r2SCAN+rVV10 run on α-Al(100) on tetragonal barium tungstate (001) (remark: this method failed a lab check: work of separation) finished: work of separation = 0.544 J m⁻²
r2SCAN+rVV10 run on lithium(110) on tantalum hemicarbide (01−12) finished: work of separation = 2.20 J m⁻², Wad (capped at 2γ_metal) = 1.10 J m⁻², wetting angle = 0 °, interlayer distance at the interface = 1.75 angstrom
r2SCAN+rVV10 run on fcc platinum(111) on C49 zirconium disilicide (021) finished: work of separation = 4.53 J m⁻², minimum atom–atom distance between film and substrate = 2.24 angstrom, ΔΦ (Pt relative to ZrSi2) = 0.953 eV
r2SCAN+rVV10 run on rhombohedral barium hexafluorogermanate (01-12) on cubic barium stannate (110) finished: work of separation = 1.44 J m⁻², minimum atom–atom distance between film and substrate = 1.79 angstrom, interfacial dipole energy = 0.108 eV
r2SCAN+rVV10 run on P4/nmm PbClF(001) on Pm-3m BaSnO3(100) finished: work of separation = 0.681 J m⁻², minimum atom–atom distance between film and substrate = 2.64 angstrom, interfacial dipole energy = -0.326 eV
r2SCAN+rVV10 run on half-Heusler ZrCoBi(110) on orthorhombic germanium monosulfide (001) finished: work of separation = 1.01 J m⁻², minimum atom–atom distance between film and substrate = 2.16 angstrom, interfacial dipole energy = -0.325 eV
r2SCAN+rVV10 run on cubic cadmium telluride (100) on tetragonal barium titanate (100), coincidence cell 2 finished: work of separation = 0.596 J m⁻², minimum atom–atom distance between film and substrate = 2.19 angstrom, interfacial dipole energy = 2.65 eV
r2SCAN+rVV10 run on β-MoTe2(001) on ferroelectric orthorhombic hafnium oxide (110) (remark: this method failed a lab check: work of separation) finished: work of separation = 0.501 J m⁻²